DFT results

Formula & Case & Method & Remark & Solute binding energy at the most stable site relative to a substitutional site in bulk WSi$_2$, negative if bound [eV] \\
\hline
Ru substituting for Si at the (112)[1-10] symmetric tilt grain boundary in C11b WSi2 & one solute atom per 0.82 nm² & PBEsol & not checked against measurements; the solute relaxes over 1 Å off that site & -2.21 \\